Simulation summary

We ran rev-vdW-DF2 on HCN* → CH* + N* on Al/Ru-terminated RuAl(110) and found that its d(C–N) at the transition state for the bond being cleaved is 1.89 angstrom, its magnitude of the imaginary frequency at the transition state in the rigid-slab approximation is 452 cm^-1, its net atomic Bader charges summed over the adsorbate in the transition state is -1.87 e and its ZPE correction to the forward barrier is -0.07 eV.
We ran rev-vdW-DF2 on the reaction CNH2* → NH2* + C* on Al/Cu-terminated η2-CuAl(001) (axes b < c < a) and found that its d(C–N) at the transition state for the bond being cleaved is 2.32 angstrom, its magnitude of the imaginary frequency at the transition state in the rigid-slab approximation is 263 cm^-1, its net atomic Bader charges summed over the adsorbate in the transition state is -2.13 e and its ZPE correction to the forward barrier is -0.11 eV.
When the dissociation of adsorbed HCN into adsorbed CH and adsorbed N on the Si-terminated (10-12) surface of NbSi2 precovered with 2.0 N per nm² (supercell area of 1.53 nm²) is calculated with rev-vdW-DF2 (remark: the surface itself rearranges; the search may have missed a lower arrangement of the layer), the d(C–N) at the transition state for the bond being cleaved is 1.97 angstrom, the magnitude of the imaginary frequency at the transition state in the rigid-slab approximation is 460 cm^-1, the net atomic Bader charges summed over the adsorbate in the transition state is -2.82 e and the ZPE correction to the forward barrier is -0.06 eV.
We ran rev-vdW-DF2 on the dissociation of adsorbed CHNH2 into adsorbed NH2 and CH on the Al-terminated Ni2Al3(10-11) surface and found that its d(C–N) at the transition state for the bond being cleaved is 1.90 angstrom, its magnitude of the imaginary frequency at the transition state in the rigid-slab approximation is 522 cm^-1, its net atomic Bader charges summed over the adsorbate in the transition state is -1.95 e and its ZPE correction to the forward barrier is -0.11 eV.